Computed values

Sc substituted for one Ta atom 0.6 Å beneath the N-terminated (10-11) surface of ε-TaN; BEEF-vdW on rescaled rev-vdW-DF2 geometries (remark: the same calculation in rev-vdW-DF2 missed its lab check on pure metals); substitution energy (Sc taken from solid Sc, Ta returned to solid Ta): -1.97 eV; segregation energy (from the like site 3.7 Å deep, negative if this site is favored): -0.66 eV